Computed values

Calculations on the (100) facet of Mo1 Ta3 (I4/mmm, No. 139) (11.5 Å thin film) with DFT-LDA yield a work function Φ of 4.57 eV.
Calculations on the (10-11) facet of C1 Cr2 Pd2 (R-3m, No. 166) (9.6 Å thin film) with r2SCAN meta-GGA (remark: doubtful) yield a work function Φ of 4.34 eV.